First-principles data

r²SCAN with independent particles and HSE06's gap run on orthorhombic Cu₂ZnGeTe₂S₂ in Pmn2₁ finished: variation of the optical absorption onset with polarisation = 0.19 eV, independent-particle electronic dielectric constant = 8.78, maximum theoretical power conversion efficiency (PCE) of a solar absorber layer 500 nm thick = 23.1 %, abs. coeff. (589 nm) = 8.56 per μm
r²SCAN with independent particles and HSE06's gap run on Lu2MoO6 in C2/c, gap: HSE06, wavelength: 589, thickness: 500 finished: variation of the optical absorption onset with polarisation = 0.06 eV, abs. coeff. (589 nm) = 0.00 per μm, maximum theoretical power conversion efficiency (PCE) of a solar absorber layer 500 nm thick = 0.5 %, independent-particle electronic dielectric constant = 4.72, V_d = 24.3
r²SCAN+U with independent particles and HSE06's gap run on pyrophanite (MnTiO3) in R-3, gap: HSE06, wavelength: 589, thickness: 500 finished: variation of the optical absorption onset with polarisation = 0.00 eV, abs. coeff. (589 nm) = 0.00 per μm, maximum theoretical power conversion efficiency (PCE) of a solar absorber layer 500 nm thick = 0.7 %, independent-particle electronic dielectric constant = 5.05, V_d = 15.1
r²SCAN with independent particles and r²SCANh's gap run on Cu2CdSiSe4 in Pmn21, gap: own, wavelength: 589, thickness: 500 finished: variation of the optical absorption onset with polarisation = 0.15 eV, abs. coeff. (589 nm) = 3.83 per μm, maximum theoretical power conversion efficiency (PCE) of a solar absorber layer 500 nm thick = 27.6 %, independent-particle electronic dielectric constant = 7.34
r²SCAN with independent particles and HSE06's gap run on tetragonal Sr₂MgWO₆ (strontium magnesium tungsten oxide) in I4/m, gap: HSE06, wavelength: 532, thickness: 500 finished: variation of the optical absorption onset with polarisation = 0.01 eV, abs. coeff. (532 nm) = 0.00 per μm, maximum theoretical power conversion efficiency (PCE) of a solar absorber layer 500 nm thick = 0.0 %, independent-particle electronic dielectric constant = 4.13, V_d = 27.6
r²SCAN with independent particles and HSE06's gap run on orthorhombic Sr-Sn compound Sr₂Sn in Pnma finished: variation of the optical absorption onset with polarisation = 0.41 eV, independent-particle electronic dielectric constant = 14.37, maximum theoretical power conversion efficiency (PCE) of a solar absorber layer 500 nm thick = 2.8 %, abs. coeff. (589 nm) = 53.47 per μm
r²SCAN+U with independent particles and r²SCAN+U's gap run on rhombohedral NiSnO₃ (nickel tin oxide) in R3̄ finished: variation of the optical absorption onset with polarisation = 0.25 eV, independent-particle electronic dielectric constant = 4.39, abs. coeff. (589 nm) = 0.00 per μm, maximum theoretical power conversion efficiency (PCE) of a solar absorber layer 50 nm thick = 0.9 %
r²SCAN with independent particles and HSE06's gap run on gamma-Ca2SiO4 in Pnma, gap: HSE06, wavelength: 589, thickness: 500 finished: variation of the optical absorption onset with polarisation = 0.52 eV, abs. coeff. (589 nm) = 0.00 per μm, maximum theoretical power conversion efficiency (PCE) of a solar absorber layer 500 nm thick = 0.0 %, independent-particle electronic dielectric constant = 2.73, V_d = 61.4
r²SCAN with independent particles and HSE06's gap run on triclinic Hg₃GeO₄ in P1, gap: HSE06, wavelength: 589, thickness: 500 finished: variation of the optical absorption onset with polarisation = 0.06 eV, abs. coeff. (589 nm) = 0.00 per μm, maximum theoretical power conversion efficiency (PCE) of a solar absorber layer 500 nm thick = 0.5 %, independent-particle electronic dielectric constant = 4.45, V_d = 14.7
r²SCAN with independent particles and HSE06's gap run on 2H-MoTe₂ finished: variation of the optical absorption onset with polarisation = 0.24 eV, independent-particle electronic dielectric constant = 15.40, maximum theoretical power conversion efficiency (PCE) of a solar absorber layer 500 nm thick = 23.6 %, abs. coeff. (589 nm) = 32.13 per μm; vs lab value: electronic permittivity 20.3 (2H, in the basal plane, infrared reflectivity)
r²SCAN+U with independent particles and r²SCAN+U's gap run on Ca3Mo2O7 in Cc finished: variation of the optical absorption onset with polarisation = 0.14 eV, independent-particle electronic dielectric constant = 5.38, abs. coeff. (589 nm) = 5.15 per μm
r²SCAN with independent particles and G0W0's gap run on Ga2TeS2 in I41md, gap: G0W0, wavelength: 589, thickness: 500 finished: variation of the optical absorption onset with polarisation = 0.05 eV, abs. coeff. (589 nm) = 0.00 per μm, maximum theoretical power conversion efficiency (PCE) of a solar absorber layer 500 nm thick = 0.4 %, independent-particle electronic dielectric constant = 5.62, V_d = 16.3
r²SCAN with independent particles and HSE06's gap run on monoclinic Y₂Te₄O₁₁ in C2/c, gap: HSE06, wavelength: 589, thickness: 500 finished: variation of the optical absorption onset with polarisation = 0.07 eV, abs. coeff. (589 nm) = 0.00 per μm, maximum theoretical power conversion efficiency (PCE) of a solar absorber layer 500 nm thick = 0.0 %, independent-particle electronic dielectric constant = 4.22, V_d = 28.2
r²SCAN with independent particles and HSE06's gap run on orthorhombic BaTiOF₄ in Pbcm, gap: HSE06, wavelength: 589, thickness: 500 finished: variation of the optical absorption onset with polarisation = 0.63 eV, abs. coeff. (589 nm) = 0.00 per μm, maximum theoretical power conversion efficiency (PCE) of a solar absorber layer 500 nm thick = 0.0 %, independent-particle electronic dielectric constant = 2.93, V_d = 37.8
r²SCAN with independent particles and r²SCANh's gap run on tetragonal BaSr₃Ti₄O₁₂ (barium strontium titanium oxide) in P4/mmm, gap: own, wavelength: 589, thickness: 500 finished: variation of the optical absorption onset with polarisation = 0.01 eV, abs. coeff. (589 nm) = 0.00 per μm, maximum theoretical power conversion efficiency (PCE) of a solar absorber layer 500 nm thick = 1.6 %, independent-particle electronic dielectric constant = 5.17, V_d = 15.7
r²SCAN+U with independent particles and r²SCAN+U's gap run on cavoite (CaV₃O₇) finished: variation of the optical absorption onset with polarisation = 0.14 eV, independent-particle electronic dielectric constant = 4.31, abs. coeff. (589 nm) = 0.00 per μm, maximum theoretical power conversion efficiency (PCE) of a solar absorber layer 30 nm thick = 2.11 %
r²SCAN with independent particles and HSE06's gap run on monoclinic Mg₂AuTaO₆ (magnesium gold tantalum oxide) in P2₁/m, gap: HSE06, wavelength: 589, thickness: 500 finished: variation of the optical absorption onset with polarisation = 0.23 eV, abs. coeff. (589 nm) = 0.00 per μm, maximum theoretical power conversion efficiency (PCE) of a solar absorber layer 500 nm thick = 4.4 %, independent-particle electronic dielectric constant = 4.87
r²SCAN with independent particles and HSE06's gap run on tetragonal Li₂MgGeTe₄ in I4̄2m finished: variation of the optical absorption onset with polarisation = 0.17 eV, independent-particle electronic dielectric constant = 6.22, maximum theoretical power conversion efficiency (PCE) of a solar absorber layer 30 nm thick = 8.1 %, abs. coeff. (589 nm) = 2.09 per μm
r²SCAN with independent particles and r²SCANh's gap run on orthorhombic SrSc₂Te₄ (strontium scandium telluride) in Pnma, gap: own, wavelength: 589, thickness: 500 finished: variation of the optical absorption onset with polarisation = 0.14 eV, abs. coeff. (589 nm) = 7.31 per μm, maximum theoretical power conversion efficiency (PCE) of a solar absorber layer 500 nm thick = 19.6 %, independent-particle electronic dielectric constant = 8.81
r²SCAN+U with independent particles and HSE06's gap run on cubic ZrV₂O₇ (zirconium vanadium oxide) in Pa3̄, gap: HSE06, wavelength: 248, thickness: 500 finished: variation of the optical absorption onset with polarisation = 0.00 eV, abs. coeff. (248 nm) = 65.11 per μm, maximum theoretical power conversion efficiency (PCE) of a solar absorber layer 500 nm thick = 0.0 %, independent-particle electronic dielectric constant = 3.79, V_d = 17.3
r²SCAN with independent particles and r²SCAN0's gap run on hexagonal La₅Si₃O₁₃ in P6₃/m, gap: own, wavelength: 589, thickness: 500 finished: variation of the optical absorption onset with polarisation = 0.00 eV, abs. coeff. (589 nm) = 25.59 per μm, maximum theoretical power conversion efficiency (PCE) of a solar absorber layer 500 nm thick = 17.5 %, independent-particle electronic dielectric constant = 4.21
r²SCAN+U with independent particles and r²SCAN+U's gap run on orthorhombic VO (vanadium oxide) in Pmmn finished: variation of the optical absorption onset with polarisation = 0.19 eV, independent-particle electronic dielectric constant = 5.81, abs. coeff. (589 nm) = 0.00 per μm, maximum theoretical power conversion efficiency (PCE) of a solar absorber layer 30 nm thick = 1.21 %
r²SCAN with independent particles and HSE06's gap run on monoclinic CdP₄ (cadmium phosphide) in P2₁/c finished: variation of the optical absorption onset with polarisation = 0.52 eV, independent-particle electronic dielectric constant = 10.65
r²SCAN+U with independent particles and r²SCAN+U's gap run on rhombohedral Sc₃VO₆ (scandium vanadium oxide) in R3̄ finished: variation of the optical absorption onset with polarisation = 0.02 eV, independent-particle electronic dielectric constant = 4.62, abs. coeff. (589 nm) = 0.09 per μm, maximum theoretical power conversion efficiency (PCE) of a solar absorber layer 50 nm thick = 1.6 %